Calculated properties

## a-InGaZnO$_4$ (cooling rate 270 K/ps), O atom (bonded to 1 In and 2 Ga at 1.85 to 2.08 Å), undefected host, quenched structure no. 8
r2SCAN with semicore states results
remark: such values missed their lab check; a learned potential made the glass
C_Q(¹⁷O): 5.52 MHz

## uncovered (111) face of rhodium, surface Rh atom (bonded to H and 9 Rh, and to C of the adsorbate; 0.1 Å above the adsorbate-free surface's top heavy atom) beside reacted GaMe3 (split into CH3Ga (on Rh) and 2 × CH3 (on Rh)), surface coverage 1.01 nm⁻²
r2SCAN+rVV10 results
remark: other products may be lower
Rh–H bond length: 1.84 Å
min. Rh-Rh bond distance: 2.63 Å
longest Rh–Rh bond length: 2.74 Å
interatomic distance of the Rh-C bond (substrate to adsorbate): 2.30 Å

## a-SiO$_2$ with an OH site density of 4.1 sites/nm², SiH3Cl adsorbed, slab cell with a surface area of 1.45 nm²
transition-state theory on rev-vdW-DF2//r2SCAN+rVV10 results
remark: not checked against measurements; one patch of a glass that a learned potential made; the slab has a lower form
activation energy of non-dissociative desorption at 250 °C (Arrhenius): 0.40 eV
lg(k$_{des}$/s⁻¹), molecular desorption, T = 150 °C: 10.3
lg(k$_{des}$/s⁻¹), molecular desorption, T = 250 °C: 11.3
lg(k$_{des}$/s⁻¹), molecular desorption, T = 350 °C: 11.9
lg(k$_{des}$/s⁻¹), molecular desorption, T = 450 °C: 12.3

## bare Ru(0001), reaction MoO2Cl2 → MoO2Cl* + Cl* at a full inhibitor layer of pyridine (bound by pyridine → pyridine*; 2.5 per nm²), less one molecule per cell,, 1.57 nm² cell
optB88-vdW//r2SCAN+rVV10 results
remark: not checked against measurements
ΔE$_{rxn}$ (separated reactants → adsorbed products): -3.54 eV

## breakdown of CHC(O)O already adsorbed on copper (111) into CO$_2$* and CH*
harmonic transition-state theory on r2SCAN+rVV10//rev-vdW-DF2 results
remark: the same calculation in rev-vdW-DF2 missed its lab check on barriers
log10 of the rate constant of the forward reaction in s⁻¹ at 200 °C: 4.5
log10 of the rate constant of the forward reaction in s⁻¹ at 300 °C: 6.1
log10 of the rate constant of the forward reaction in s⁻¹ at 400 °C: 7.2
300 °C reverse rate constant per site at unit coverages, log10(k/s⁻¹): 6.0

## gallium zinc oxide (amorphous, 1 Ga per 5 Zn), Zn atom (neighbours O at 1.95, 1.95, 2.03 and 2.06 Å; nearest metal Ga at 2.72 Å; 4.51 Å from the defect) at interstitial H (charge 0; as H on metal; nearest metals Zn at 1.7 Å, Zn at 1.8 Å, Zn at 3.0 Å, Zn at 3.2 Å and Zn at 3.3 Å)
HSE06 on r2SCAN geometries results
remark: a learned potential made the glass; the isotropic part lacks core polarization; this form is never the stable one in HSE06
⁶⁷Zn isotropic hyperfine parameter A$_{iso}$: -4.6 MHz
⁶⁷Zn hyperfine principal value (smallest in magnitude): -4.0 MHz
principal ⁶⁷Zn HFCC (middle in magnitude): -4.8 MHz
largest-magnitude principal value of the ⁶⁷Zn hyperfine tensor: -4.9 MHz

## zinc blende GaN with Lu on 41.7% of the cation sites, stress-free, one quasi-random Ga28Lu20N48 cell
HSE06 on r2SCAN+rVV10 geometries results
remark: not checked against measurements
ΔE$_v$ relative to wurtzite (anion alignment): 0.01 eV
lowest unoccupied level relative to that of the wurtzite phase, aligned at the anions: -0.13 eV

## bare monoclinic HfO2(-111), band of the antisymmetric C-H stretch of CH3 bonded to N (the lower in wavenumber of 2 such; one mode per cell) at the reacting site after the step SiMe3(NMe2) → SiMe3* + NMe2*, 1.3 nm² cell
DFT (PBEsol) results
remark: not checked against measurements; the product may have lower forms; rough, from few k-points
infrared intensity per cell, sum of the two in-plane polarizations: 94 km/mol

## gaseous InF2I, name: difluoroiodoindium
r2SCAN-D4//ωB97X-D3(BJ) results
remark: not checked against measurements
vertical IP: 10.58 eV
adiabatic ionization potential: 10.12 eV
adiabatic electron affinity: 2.51 eV

## OH(ads) on Si-terminated t-MoSi$_2$(112) (O precoverage = 7.3 nm⁻²), lateral cell area: 1.24 nm²
optB88-vdW//rev-vdW-DF2 results
remark: the same calculation in rev-vdW-DF2 missed its lab check on clean surfaces; the surface itself rearranges; the layer rearranges into a lower form than its reference; the layer has a lower arrangement that the search missed; may include a further rebuilding of the surface
ΔE$_f$ [H$_2$O(g)/H$_2$(g) reference]: -1.58 eV
adsorption energy relative to that on the clean surface (positive = destabilized): -0.18 eV

## the gas-phase dissociation GeH2(tBu)⁻ → GeH(tBu) + H⁻
ωB97M-V//ωB97X-D3(BJ) results
remark: not checked against measurements
reaction energy for dissociation at 0 K: 3.19 eV

## 4H-carborundum, Bi-for-C substitution (BiC), lattice site of multiplicity 2 and Wyckoff letter b, bonded to 4 Si, bond lengths averaging 1.88 Å
hybrid DFT (HSE06) results
remark: a charge may not be stable; this method missed its lab check
highest stable charge state: 2 e

## wurtzite AlN with B on 12.5% of the cation sites, stress-free, one quasi-random Al42B6N48 cell, lowest unconstrained path found for polarization reversal in 48 formula units
r2SCAN+rVV10 results
remark: not checked against measurements
polarization switching barrier: 81.6 meV per formula unit

## gaseous GeH(GeH3), name: (germyl)hydridogermanium
r2SCAN-D4//ωB97X-D3(BJ) results
remark: not checked against measurements
adiabatic ionization potential: 8.14 eV
vertical electron affinity EA_v: 1.66 eV
adiabatic electron affinity: 1.80 eV
vertical detachment energy of the anion: 1.84 eV

## gas-phase reaction AlMe2(SMe) → AlMe2 + SMe
CCSD(T)//PBE0-D3(BJ) results
remark: not checked against measurements
bond-breaking enthalpy at 298 K: 382.8 kJ mol⁻¹

## gaseous OsS2⁻, doublet, anion of: osmium disulfide
r2SCAN-D4//ωB97X-D3(BJ) results
electronic energy of the S = 3/2 state relative to the S = 1/2 state: 0.23 eV